DFT results

Compound & Symmetry & Theory & Modulus of rigidity (Hill average) [GPa] & Young's modulus (Voigt–Reuss–Hill average) [GPa] & C$_{11}$ [GPa] & C$_{12}$ [GPa] & C$_{13}$ [GPa] & C$_{33}$ [GPa] \\
\hline
La$_{2}$FeAlO$_{6}$ & #123 & CHGNet 0.3.0 (machine-learned potential) & 80.08 & 208.1 & 280.2 & 127.8 & 119.9 & 260.5 \\